Computed values

Q: What does PET-MAD-S 1.6+D3(BJ) (machine-learned potential) give for Sn2Ge2S3Se5 in Pm, #6?
A: The lowest zone-center optical phonon frequency (negative if imaginary) is 61.83 cm-1.

Task: estimate the DFT (r2SCAN) result for Zr at the Ti position in Ti-Rh-Cu compound TiRhCu2 in I4/mmm, #139 (1 in every 9 substituted).
Answer: a 3.592 Å, lattice constant c 8.178 Å, ⟨d_NN⟩ (dopant site, 12-fold coordination) 2.708 Å and ΔV_atom/V_atom 1.290 %

Task: estimate the hybrid DFT (HSE06) result for a (100)-oriented surface of Co-Pt-Ni compound Co2PtNi in I4/mmm, #139 (5.4 Å thin film) (remark: doubtful: the cells may be in different spin or electronic states, so their differences needn't come from the stated change).
Answer: density of states within about 0.2 eV of the Fermi energy 0.317 states/eV per atom, spin polarization P close to the Fermi level -30.25 % and highest spin moment of any atom 2.304 Bohr magnetons

Task: estimate the DFT (r2SCAN) result for neutral Zn on the Mg site in Ca-Mg-Zn compound Ca2Mg3Zn in R-3m, #166 (24 atoms per supercell).
Answer: density of states within about 0.4 eV of the Fermi energy 0.596 states/eV per atom